Computed values

With r2SCAN, we obtain for C1 Ca2 Ga1 Ni2 in Immm an elastic constant C$_{11}$ of 175 GPa, an elastic constant C$_{12}$ of 76.9 GPa, an elastic constant C$_{13}$ of 36.5 GPa, an elastic constant C$_{22}$ of 236 GPa, an elastic constant C$_{23}$ of 21.2 GPa and an elastic constant C$_{33}$ of 114 GPa.
With r2SCAN, we obtain for Ba2LuO4 in I4/mmm an optical absorption per unit volume of a small spherical particle in water between 400 and 700 nm of 11 μm²/μm³ and an optical absorption per unit volume of a small spherical particle in water between 700 and 1350 nm of 11 μm²/μm³.
Calculations on C$_7$H$_7$BrOS in P2$_1$2$_1$2$_1$ with r2SCAN+rVV10 yield a C 2p orbital occupancy per atom of 2.9, a barycentre of the filled part of the C 2p band referenced to the valence band edge E$_v$ of -4.79 eV, a H 1s orbital occupancy per atom of 0.7, a barycentre of the filled part of the H 1s band referenced to the valence band edge E$_v$ of -5.74 eV, an O 2p orbital occupancy per atom of 4.8 and a barycentre of the filled part of the O 2p band referenced to the valence band edge E$_v$ of -2.70 eV.
With r2SCAN, we obtain for Li1 Lu1 O8 W2 in P2/c an elastic constant C$_{11}$ of 212 GPa, an elastic constant C$_{12}$ of 66.7 GPa, an elastic constant C$_{13}$ of 81.5 GPa, an elastic constant C$_{22}$ of 134 GPa, an elastic constant C$_{23}$ of 69.9 GPa and an elastic constant C$_{33}$ of 192 GPa.
Calculations on NbAgZn6 in P4/mmm with r2SCAN yield a Re ε$_r$ at 633 nm wavelength of 5.1 and an imaginary part of the dielectric constant at a wavelength of 633 nm of 22.
With r2SCAN, we obtain for Y1 Zn10 Zr1 in Pmmm an interband imaginary permittivity ε″ at 0.5 eV of 63, an interband imaginary permittivity ε″ at 0.75 eV of 31, an interband imaginary permittivity ε″ at 1 eV of 26, an interband imaginary permittivity ε″ at 1.25 eV of 25, an interband imaginary permittivity ε″ at 1.5 eV of 23 and an interband imaginary permittivity ε″ at 2 eV of 21.
Calculations on Au4 La1 Y1 in P4/mmm with r2SCAN yield a heat of formation of -0.86 eV atom⁻¹.
Calculations on ordered Ta$_{1.5}$Nb$_{0.5}$Fe in P4/mmm with r2SCAN yield a size of the spin moment per iron atom with spin-orbit interaction included of 1.79 μ_B.